Computed values

According to PET-OMAD-S (machine-learned potential), half-Heusler TiCoAs in F-43m, #216 (sheared by +4.5% between the [001] and [110] axes) (remark: without LO-TO splitting) has a highest optical phonon frequency at Γ of 291 cm⁻¹.

At the PET-OMat-S (machine-learned potential) level, elemental silicon-XII shows a polycrystalline shear wave velocity of 4.648 km s⁻¹ and a θ_D from the mean sound velocity of 581.0 K. Experimentally, Si (Fd-3m) has a Debye temperature of 649 K (0 K, from elastic constants). Experimentally, Si (diamond, Fd-3m) has a transverse speed of sound of 5845 m/s (298 K).

At the PBEsol level, ordered Mg0.2Zn0.8O in C2/m, #12 (uniaxial [001] strain of +0.75%) shows an elastic strain energy of 0.408 meV/atom and an axial stress under uniaxial loading (tensile positive) of 1.819 GPa.

According to EAM (force field), Ta3WMo2 in Amm2, #38 has a cell volume per atom of 16.7 Å^3/atom.